Computed values

PBE0-D3(BJ) on r²SCAN+rVV10 geometries predicts that the reaction Ge-S + NH3 → Ge-NH2 + H-S of one molecule with one Ge-S bond in amorphous GeS2 (at one 2.14 Å bond picked for a low transition state, with the attacked Ge bonded to 3 S, and the leaving S to 2 Ge at an angle of 100° to the bond) (remark: not checked against measurements; a learned potential made the glass) has an energy of the molecule beside the bond before it reacts (relative to the free gas and the empty glass) of -2.04 eV.
r²SCAN+rVV10 gives the reaction Si-C + CH3OH → Si-OCH3 + H-C of one molecule with one Si-C bond in hydrogenated amorphous silicon carbide (SiC:H) with 42% H (modelled as Si40C44H60) (at one 1.91 Å bond picked for a low transition state, with the attacked Si bonded to 1 H and 3 C, and the leaving C to 1 H and 3 Si at angles of 101°, 103° and 131° to the bond) (remark: not checked against measurements; the glass is a bond-switching model) an energy of the molecule beside the bond before it reacts (relative to the free gas and the empty glass) of 0.23 eV.
PBE0-D3(BJ) on r²SCAN+rVV10 geometries gives the reaction Si-O + H2S → Si-SH + H-O of one molecule with one Si-O bond in borophosphosilicate glass with three B and two P to 14 Si (modelled as Si28B6P4O75) (at one 1.61 Å bond picked as typical, with the attacked Si bonded to 4 O, and the leaving O to 2 Si at an angle of 150° to the bond) (remark: not checked against measurements; the glass is a bond-switching model) an energy of the molecule beside the bond before it reacts (relative to the free gas and the empty glass) of -0.35 eV.